the study of adsorption in HSE06 (starting from r2SCAN+D4's structures) run on NiPtP4 (space group P-1), (110) surface, slab: large finished: adsorption energy E_ads of CO calculated with the HSE06 hybrid functional = -0.64 eV
DFT-HSE06 run on AlFeOsTa (space group F-43m, No. 216) finished: computed direct gap E_g^dir = 1.50 eV, computed band gap in the presence of spin-orbit coupling = 1.14 eV